Calculated properties

formula; case; functional; remark; ΔH_298 with respect to the isolated reactants [kJ/mol]
reactant complex of the gas-phase abstraction Pt(CH3)2(cod) + OH → Pt(cyclo[CH2CH2CHCHCH2CHCHCH])(CH3)2 + H2O; "doublet; cod: 1,5-cyclooctadiene"; PBE0-D3(BJ)//ωB97X-D3(BJ); not checked against measurements; -77.1